Computed values

tetragonal Hf1 Pt1 Sr1 (space group P4/nmm, tetragonal), Zr(Hf) defect, on 1 of 8 sublattice sites | r2SCAN+SOC | electronic DOS in a window of about ±0.4 eV centered on the Fermi energy 0.863 states/eV per atom